Calculated properties

| formula | case | method | remark | base-10 logarithm of the per-site net rate in s⁻¹ at 150 °C, assuming no competing reactions | base-10 logarithm of the per-site net rate in s⁻¹ at 250 °C, assuming no competing reactions | base-10 logarithm of the per-site net rate in s⁻¹ at 350 °C, assuming no competing reactions |
|---|---|---|---|---|---|---|
| amorphous SiO2 with 4.1 OH per 100 Å² of surface | reaction [C2H3O2]* + Ru(acac)2(CO)2 → [C2H3O2]Ru(acac)2(CO)* + CO (Ru(acac)2(CO)2 = bis(acetylacetonato)dicarbonylruthenium) at a full inhibitor layer of acetic acid (bound by AcOH + OH* → C2H3O2* + H2O; 3.4 per nm²), 1.45 nm² periodic slab, gas held at 10 Pa | transition-state theory on optB88-vdW//r2SCAN+rVV10 | not checked against measurements; an unconfirmed saddle; crowded by its periodic images; one patch of a glass that a learned potential made; the separated products may be too high; the slab has a lower form; with estimated vibrations | -17.2 | -14.0 | -12.4 |